## H2 adsorbed on Al/Rh-terminated RhAl(110) precovered with 3.0 N(CH3)2 per nm², 1.01 nm² cell
optB88-vdW//rev-vdW-DF2 results
remark: the same calculation in rev-vdW-DF2 missed its lab check on clean surfaces; it may split as it lands
adsorption energy, with more negative values meaning stronger binding: -0.20 eV
adsorption energy difference from the bare surface (positive if weaker): 0.21 eV